PbHg2Te3 (P-3m1)
functional: PBEsol
mean density of states in a window of roughly ±0.2 eV centred on EF: 0.358 states/eV per atom

Ir3La2Pd4 (Fmmm, no. 69)
functional: HSE06
mean density of states in a window of roughly ±0.2 eV centred on EF: 0.353 states/eV per atom

Al2BaO6Sn (P4/mmm, no. 123)
functional: LDA
mean density of states in a window of roughly ±0.2 eV centred on EF: 0.234 states/eV per atom

LaN2 (Fm-3m, no. 225)
functional: rSCAN
mean density of states in a window of roughly ±0.2 eV centred on EF: 1.396 states/eV per atom
avg. Fermi velocity vF: 3.022 10⁵ m/s

LaMnNP (P4/nmm, no. 129), (001) plane strained biaxially by +3%, remaining dimensions unchanged
functional: LDA
mean density of states in a window of roughly ±0.2 eV centred on EF: 0.559 states/eV per atom
spin polarisation in the vicinity of the Fermi level: 3.78 %
maximum spin magnetic moment on a single atom: 0.376 Bohr magnetons

CrSn (P213, no. 198)
functional: r2SCAN
remark: not the ground state
mean density of states in a window of roughly ±0.2 eV centred on EF: 0.748 states/eV per atom
spin polarisation in the vicinity of the Fermi level: -27.31 %
maximum spin magnetic moment on a single atom: 3.584 Bohr magnetons

Cu6TaTi2 (P6/mmm, no. 191), under an applied pressure of 4.5 GPa
functional: PBEsol
mean density of states in a window of roughly ±0.2 eV centred on EF: 0.478 states/eV per atom

AgLa2Sc (I4/mmm, no. 139), using the La2YAg cell parameters
functional: PBEsol
mean density of states in a window of roughly ±0.2 eV centred on EF: 1.343 states/eV per atom

FeNi5 (P-62m, no. 189)
functional: PBEsol
mean density of states in a window of roughly ±0.2 eV centred on EF: 1.048 states/eV per atom
spin polarisation in the vicinity of the Fermi level: -69.05 %
Voigt–Reuss–Hill shear modulus: 95.03 GPa
modulus of elasticity (Hill average): 250.0 GPa
C11: 367.9 GPa
C12: 174.1 GPa

Hf2NbSe2Te4 (P3m1, no. 156)
functional: PBEsol+SOC
mean density of states in a window of roughly ±0.2 eV centred on EF: 0.644 states/eV per atom

S2SeSn2Te (Cm, no. 8)
functional: LDA
mean density of states in a window of roughly ±0.2 eV centred on EF: 0.131 states/eV per atom

Al2CoRh (Fm-3m, no. 225)
functional: SCAN+rVV10
mean density of states in a window of roughly ±0.2 eV centred on EF: 0.318 states/eV per atom
avg. Fermi velocity vF: 4.024 10⁵ m/s

HfCo4Zn2Ge (P4/mmm), on the lattice of HfRu4Zn2Ge
functional: LDA
mean density of states in a window of roughly ±0.2 eV centred on EF: 0.654 states/eV per atom
maximum spin magnetic moment on a single atom: 0.000 Bohr magnetons

rock-salt PuSb, +0.75% (001) biaxial strain
functional: PBEsol
mean density of states in a window of roughly ±0.2 eV centred on EF: 4.196 states/eV per atom
avg. Fermi velocity vF: 0.670 10⁵ m/s
spin polarisation in the vicinity of the Fermi level: 97.64 %
maximum spin magnetic moment on a single atom: 5.010 Bohr magnetons
strain-induced change in total energy: 1.905 meV per atom
avg. in-plane stress (+ = tension): 1.353 GPa
expt.: unstrained PuSb (Fm-3m): ordered moment = 0.63 μB (for Pu)

BiSSn (C2/m, no. 12)
functional: rev-vdW-DF2
mean density of states in a window of roughly ±0.2 eV centred on EF: 0.243 states/eV per atom

BiP (P21/m, no. 11), under an applied pressure of 0.5 GPa
functional: PBEsol
mean density of states in a window of roughly ±0.2 eV centred on EF: 0.407 states/eV per atom
avg. Fermi velocity vF: 8.040 10⁵ m/s
H − H(C2/m): -23.16 meV per atom

Al5Co2CuPtRu (Cm, no. 8)
functional: LDA
mean density of states in a window of roughly ±0.2 eV centred on EF: 0.588 states/eV per atom

Cr2FeN (P63/mmc, no. 194)
functional: HSE06
mean density of states in a window of roughly ±0.2 eV centred on EF: 0.561 states/eV per atom

Ga4N2PSb (Cm, no. 8)
functional: MS0
mean density of states in a window of roughly ±0.2 eV centred on EF: 0.128 states/eV per atom

ClF3V (Pm-3m, no. 221)
functional: r2SCAN
remark: doubtful: the run may have ended in a false, metastable or unconverged electronic or spin state
mean density of states in a window of roughly ±0.2 eV centred on EF: 1.651 states/eV per atom
spin polarisation in the vicinity of the Fermi level: 13.60 %

V2MoS4Se2 (P-6m2)
functional: r²SCAN+rVV10
mean density of states in a window of roughly ±0.2 eV centred on EF: 0.222 states/eV per atom
spin polarisation in the vicinity of the Fermi level: -50.57 %
maximum spin magnetic moment on a single atom: 1.037 Bohr magnetons

AlCCoFe2 (P4/mmm, no. 123), under an applied pressure of 1.5 GPa
functional: LDA
mean density of states in a window of roughly ±0.2 eV centred on EF: 0.947 states/eV per atom
spin polarisation in the vicinity of the Fermi level: -9.64 %
maximum spin magnetic moment on a single atom: 0.212 Bohr magnetons

BPbTm3 (Pm-3m, no. 221)
functional: MVS
mean density of states in a window of roughly ±0.2 eV centred on EF: 1.907 states/eV per atom
spin polarisation in the vicinity of the Fermi level: -88.70 %
maximum spin magnetic moment on a single atom: 2.559 Bohr magnetons

MoTa7 (R-3m, no. 166)
functional: r2SCAN
mean density of states in a window of roughly ±0.2 eV centred on EF: 1.093 states/eV per atom

Ge3S4Te2 (P-3m1, no. 164)
functional: optB88-vdW
mean density of states in a window of roughly ±0.2 eV centred on EF: 0.515 states/eV per atom

Mo7Nb (P4/mmm, no. 123), strained +3.6% in shear between [100] and [001]
functional: AM05
mean density of states in a window of roughly ±0.2 eV centred on EF: 0.550 states/eV per atom

Nb4B2PtSe (P-6m2)
functional: r2SCAN
mean density of states in a window of roughly ±0.2 eV centred on EF: 0.445 states/eV per atom

C2V2Zr (Immm, no. 71)
functional: PBEsol
mean density of states in a window of roughly ±0.2 eV centred on EF: 0.367 states/eV per atom
Voigt–Reuss–Hill shear modulus: 144.4 GPa
modulus of elasticity (Hill average): 350.9 GPa
Hill-averaged Poisson ratio: 0.215
longitudinal sound velocity vl (polycrystalline): 8.153 km s⁻¹
speed of sound (shear waves, polycrystal): 4.912 km s⁻¹

As2Zn3 (P-3m1, no. 164), using the Zn3Sb2 cell parameters
functional: PBEsol
mean density of states in a window of roughly ±0.2 eV centred on EF: 0.264 states/eV per atom
C11: 52.32 GPa
C12: 30.78 GPa
C13: 1.38 GPa
C33: 46.47 GPa
C44: -23.47 GPa

BaP2Pd (Cmcm, no. 63)
functional: r2SCAN
mean density of states in a window of roughly ±0.2 eV centred on EF: 0.334 states/eV per atom

Au2InTi3 (P4/mmm, no. 123), under an applied pressure of 4 GPa
functional: HSE06
mean density of states in a window of roughly ±0.2 eV centred on EF: 0.486 states/eV per atom
spin polarisation in the vicinity of the Fermi level: 8.88 %

Cu3TaZr2 (P4/mmm, no. 123)
functional: rev-vdW-DF2
mean density of states in a window of roughly ±0.2 eV centred on EF: 0.988 states/eV per atom